First-principles data

When ThSbSe (P4/nmm) (on the lattice of ThSbTe) is calculated with DFT (PBEsol), the computed energy gap is 0.00 eV.
We ran PET-MAD-S 1.6 (machine-learned potential) on monoclinic lithium metavanadate (C2/c) (+1.5% uniaxial strain along [001]) and found that its E<sub>strained</sub> − E<sub>unstrained</sub> is 0.626 meV atom⁻¹ and its σ<sub>uniaxial</sub> (tensile > 0) is 1.177 GPa.
When SnCuAg<sub>2</sub> (Pmm2) (+2% uniaxial strain along [010], other dimensions held) is calculated with DFT (PBEsol), the nearest-neighbor distance averaged over all atoms is 2.830 angstrom, the shortest Cu–neighbor distance in the first coordination shell is 2.825 angstrom and the longest center-to-vertex distance in the Cu coordination polyhedron is 3.010 angstrom.
We ran PW91 on bcc sodium and found that its mean density of states in a window of roughly ±0.2 eV centred on E<sub>F</sub> is 0.434 states/eV per atom, its average electron speed at the Fermi level is 11.34 10⁵ m/s, its directionally averaged bare plasma frequency is 6.173 eV and its ⟨ρλ⟩ (orientational average) is 14.07 10⁻¹⁶ Ω m². In the lab, Na (Im-3m) shows a plasma energy of 5.71 eV (bcc, optical).
We ran hybrid DFT (HSE06) on Ag2As2SnS6 (P-3) and found that its computed energy gap is 0.70 eV.
We ran MACE-MPA-0 (machine-learned potential) on Al<sub>3</sub>CuNi<sub>2</sub> (Pm) (remark: without LO-TO splitting) and found that its ω<sub>max</sub>(Γ) is 414 cm^-1.
We ran HSE06@PBE on ordered LiTa<sub>0.5</sub>Nb<sub>0.5</sub>O<sub>3</sub> (C2) (+1.5% uniaxial strain along [010], other dimensions held) and found that its computed min. direct gap is 5.850 eV.
When MgCdHg2Te4 (Pmm2) (-0.75% uniaxial strain along [001]) is calculated with DFT (r2SCAN), the computed min. direct gap is 0.652 eV.
When Ca2FeMoBi4 (P-4m2) (at 3 GPa) is calculated with DFT (PBE), the cell parameter a is 4.368 angstrom, the cell parameter along the c axis is 10.53 angstrom, the ρ<sub>calc</sub> is 8.827 g cm⁻³, the nearest-neighbor distance averaged over all atoms is 2.976 angstrom, the shortest Mo–neighbor distance in the first coordination shell is 2.793 angstrom and the longest center-to-vertex distance in the Mo coordination polyhedron is 3.089 angstrom.
We ran DFT (PBE) on B2 ruthenium monosilicide and found that its K<sub>0</sub> is 254 GPa.
When 2H-silicon carbide (+1% biaxial strain in the (0001) plane) is calculated with EDIP (force field), the E<sub>strained</sub> − E<sub>unstrained</sub> is 3.253 meV atom⁻¹ and the direction-averaged in-plane stress σ<sub>ip</sub> (positive for tension) is 4.961 GPa.
When ordered Na<sub>0.75</sub>Li<sub>0.25</sub>S (P-3m1) (+2.4% biaxial strain in the (0001) plane) is calculated with DFT (PBE), the computed energy gap is 1.35 eV.
When potassium cobalt trifluoride (P4/mmm) is calculated with DFT (PBEsol), the cell parameter a is 4.004 angstrom, the cell parameter along the c axis is 4.060 angstrom, the ρ<sub>calc</sub> is 3.956 g cm⁻³, the nearest-neighbor distance averaged over all atoms is 2.173 angstrom, the shortest K–neighbor distance in the first coordination shell is 2.831 angstrom and the longest center-to-vertex distance in the K coordination polyhedron is 2.851 angstrom. Measurements on KCoF3 (perovskite, Pm-3m) find a density of 3.82 g/cm³.
When ordered Nb<sub>0.25</sub>Ta<sub>0.75</sub>O<sub>2</sub> (P4/mmm) is calculated with MACE-MPA-0 (machine-learned potential), the K<sub>0</sub> is 301 GPa.
We ran WC on Ti<sub>4</sub>GeC<sub>3</sub> (P-43m) and found that its computed energy gap is 0.00 eV.
When a sheet of WMoS4 (+3% uniaxial strain in its plane, at right angles to a shortest lattice vector) is calculated with DFT (PBE), the ionization potential is 5.81 eV.